formula & system & method & remark & nuclear quadrupole coupling constant C_Q of ²H [MHz] & electric-field-gradient (EFG) asymmetry η \\
\hline
a-InGaZnO₄ model prepared by cooling at 3 K/ps & H atom (neighbours Ga at 1.61 Å (which has 4 O); nearest O at 2.49 and 2.54 Å) at an O vacancy holding two H (charge +2; as one H on metal and a hydroxyl; the missing O was bonded to 3 Ga; nearest metals Ga at 1.6 Å, Ga at 2.1 Å, Ga at 2.7 Å, Ga at 2.9 Å and In at 3.4 Å) & r²SCAN & such values missed their lab check, which had only other elements; a learned potential made the glass; includes a lasting rearrangement of the glass & 0.057 & 0.24 \\